monoclinic NbOI2 in C2 by r2SCAN+rVV10 -> C11 29.0 GPa, C12 6.9 GPa, C13 18.0 GPa, C22 128 GPa, C23 9.5 GPa, C33 94.0 GPa
C4H16Mn2N2O14P2 in P21/c by r2SCAN+U+rVV10 -> C11 58.6 GPa, C12 16.3 GPa, C13 30.7 GPa, C22 51.0 GPa, C23 29.5 GPa, C33 74.9 GPa
triclinic C4H4ClCuN2S in P-1 by r2SCAN+rVV10 -> C45 -1.7 GPa, C46 -2.9 GPa, C56 -0.7 GPa
tetragonal PrOI in P4/nmm by r2SCAN+rVV10 -> C11 117 GPa, C12 27.7 GPa, C13 16.3 GPa, C33 26.8 GPa, C44 14.8 GPa, C66 43.2 GPa
orthorhombic W3V3B4 in Amm2 by r²SCAN -> C11 578 GPa, C12 188 GPa, C13 187 GPa, C22 597 GPa, C23 183 GPa, C33 572 GPa
orthorhombic CoHoC2 in Amm2 by r²SCAN -> C11 241 GPa, C12 82.7 GPa, C13 102 GPa, C22 425 GPa, C23 185 GPa, C33 353 GPa
monoclinic VIrSe4 in Cm by r2SCAN+rVV10 -> C46 -16.2 GPa
monoclinic CuHf2Ge2 in C2/m by r²SCAN -> C46 -6.2 GPa
cubic Pd21Ca2Si6 in Fm-3m by r²SCAN -> C11 215 GPa, C12 128 GPa, C44 46.5 GPa
monoclinic Ga2Ag2TeSe3 in C2 by r2SCAN+rVV10 -> C46 -4.6 GPa
ZrTi2GaN in P4/mmm by r²SCAN -> C11 287 GPa, C12 142 GPa, C13 69.3 GPa, C33 318 GPa, C44 45.8 GPa, C66 103 GPa
La6P2Se3S in C2/m by r2SCAN+rVV10 -> C44 79.0 GPa, C55 35.1 GPa, C66 29.9 GPa, C15 23.1 GPa, C25 -12.5 GPa, C35 -10.0 GPa
monoclinic GaSr6N2 in C2/m by r2SCAN+rVV10 -> C46 2.6 GPa
monoclinic PdSiSb in P21/c by r²SCAN -> C11 136 GPa, C12 50.0 GPa, C13 99.0 GPa, C22 250 GPa, C23 74.7 GPa, C33 192 GPa
monoclinic CaSO4·2H2O in C2/c by r2SCAN+rVV10 -> C46 0.1 GPa
Tl3La2BiS6 in C2/m by r2SCAN+rVV10 -> C44 27.3 GPa, C55 27.3 GPa, C66 27.3 GPa, C15 -12.3 GPa, C25 12.2 GPa, C35 0.0 GPa
triclinic C14H18Cl2N2O2 in P-1 by r2SCAN+rVV10 -> C45 -2.9 GPa, C46 3.8 GPa, C56 -1.3 GPa
triclinic V2OF5 in P1 by r2SCAN+U -> C11 80.2 GPa, C12 4.8 GPa, C13 -7.1 GPa, C22 124 GPa, C23 28.9 GPa, C33 57.1 GPa
monoclinic V2MnAgO7 in C2 by r2SCAN+U -> C11 140 GPa, C12 59.1 GPa, C13 78.9 GPa, C22 94.3 GPa, C23 85.5 GPa, C33 168 GPa
Cs2NaRhH6 in P-3m1 by r²SCAN -> C11 26.0 GPa, C12 9.4 GPa, C13 -2.0 GPa, C33 45.0 GPa, C44 3.2 GPa, C14 0.3 GPa
cubic BiDyBa2O6 in Fm-3m by r²SCAN -> C11 263 GPa, C12 65.1 GPa, C44 65.3 GPa
orthorhombic Ga6YCa5 in Immm by r²SCAN -> C44 46.1 GPa, C55 13.5 GPa, C66 42.2 GPa
monoclinic Nb2Mg3O8 in C2/m by r²SCAN -> C46 -25.8 GPa
monoclinic W2Ta8Ti in C2/m by r²SCAN -> C11 312 GPa, C12 167 GPa, C13 148 GPa, C22 310 GPa, C23 146 GPa, C33 314 GPa